Simulation summary

HSE06 gives monoclinic Co3NiSe7S [Cm] (remark: doubtful: it includes the strain energy of another functional's geometry) a formation energy of -0.28 eV/atom.
PBEsol predicts that tetragonal Hf2NiSi2 [P4/mbm] has an elastic Debye temperature of 414.2 K.